DFT results

## DyNi2Si (No. 62), ISPIN = 1
r²SCAN results
crystallographic density Dx: 8.57 g/cm³
D(EF): 0.437 per eV per atom